Calculated properties

We ran r2SCAN ΔSCF on r2SCAN+rVV10 geometries on a surface Ir atom (bonded to 9 Ir, and to C and W of the adsorbate; 0.2 Å above the adsorbate-free surface's top heavy atom; one of 2 alike) beside the adsorbed product of the step W(CO)6 → W(CO)5* + CO* on adsorbate-free Ir(111) (adsorbate coverage of 0.98 per nm²) (remark: its lab check passed, but had no case like this; the product may have lower forms) and found that its binding energy of the Ir 4f7/2 photoemission line (zero at the Fermi level, calibrated using one measured line) is 60.61 eV, its ΔBE(Ir 4f7/2) vs. the substrate peak is -0.20 eV, its Ir 4f7/2 initial-state shift vs. the substrate line is -0.38 eV and its final-state term of ΔE_B(Ir 4f7/2) relative to the substrate peak is 0.18 eV.